Calculated properties

Within AM05, the FeAlGe (001) surface [P4/nmm, tetragonal] (21.9 Å thin film) is found to have a work function of 3.75 eV.
Within HSE12s, the BaMgAg (100) surface [P4/nmm, tetragonal] (11.7 Å thin film) (remark: doubtful: it includes the strain energy of another functional's geometry) is found to have a surface energy of 0.50 J/m2.
Within r2SCAN+D3(BJ)+SOC, the RbBS<sub>2</sub> (10-10) surface [R-3c, rhombohedral] (7.6 Å thin film) (remark: doubtful: it includes the strain energy of another functional's geometry) is found to have a surface energy of 0.34 J/m2.
SnGeS<sub>2</sub>Se<sub>2</sub> [P3m1, trigonal] was studied in GW (G₀W₀@r2SCAN), where its theoretical widest gap near the Fermi level equals 0.833 eV and its theoretical gap between filled and empty levels equals 0.833 eV.